Simulation summary

When O10 Sb2 Ta1 V1 in Cm is calculated with PBEsol, the reciprocal of the direction-averaged inverse hole effective mass is 2.079 m0. We ran GLLB-SC on an ultrathin sheet of Pt1 S3 Se1 Sn1 in Pm (1L) and found that its reciprocal of the direction-averaged inverse hole effective mass is 0.567 m0. When W3MoS4TeSe3 in Pm is calculated with r2SCAN+D3(BJ), the reciprocal of the direction-averaged inverse hole effective mass is 0.860 m0 and the formation energy referenced to the Pm phases of W₃MoS₄Se₄ and W₃MoS₄Te₄ is 8.700 meV/atom. We ran PBE on In1 N3 Sc1 Y1 in Imm2 and found that its reciprocal of the direction-averaged inverse hole effective mass is 0.638 m0, its isotropic shear modulus μ (Hill approximation) is 96.06 GPa, its E_Hill is 241.8 GPa, its Poisson's ratio (Voigt–Reuss–Hill average) is 0.258 and its polycrystalline longitudinal elastic wave velocity v_l is 6.940 km s⁻¹. When MgCd3SSeTe2 in Pmm2 is calculated with LAK, the reciprocal of the direction-averaged inverse hole effective mass is 0.554 m0. We ran r²SCAN on Al4 As3 Ga2 N1 P2 in Cm and found that its reciprocal of the direction-averaged inverse hole effective mass is 0.282 m0 and its formation energy referenced to the Cm phases of Ga₆NP₂As₃ and Al₆NP₂As₃ is 8.266 meV/atom. We ran r2SCAN+rVV10 on Hf1 S6 Se2 Sn3 in C2/m (remark: doubtful) and found that its reciprocal of the direction-averaged inverse hole effective mass is 0.548 m0. When ordered KBr₀.₇₅Cl₀.₂₅ in Im3̄m is calculated with r2SCAN+D4, the reciprocal of the direction-averaged inverse hole effective mass is 1.095 m0 and the formation energy referenced to the Pm3̄m phases of KCl and KBr is 7.298 meV/atom. We ran LDA on InGaAl2O6 in P1 and found that its reciprocal of the direction-averaged inverse hole effective mass is 4.600 m0. When Cs3KAg4O4 in Imm2 is calculated with AM05 (remark: doubtful), the reciprocal of the direction-averaged inverse hole effective mass is 2.692 m0. When Cd1 Ge1 O4 Zn1 in Pmma is calculated with PBE+D3(BJ) (remark: doubtful), the reciprocal of the direction-averaged inverse hole effective mass is 3.284 m0. We ran PBEsol on Cl8 Ge1 Pb2 Sn1 in P2/m (remark: doubtful) and found that its reciprocal of the direction-averaged inverse hole effective mass is 1.369 m0.